Calculated properties

RPBE on rescaled r2SCAN geometries predicts that the B-P pair (interstitial B and P on Cu's site) in Cu (Fm-3m) (108-site supercell) (remark: not checked against measurements; the lone B has another site of nearly the same energy) has a binding energy (of the most stable configuration found, positive if they attract) of 0.480 eV.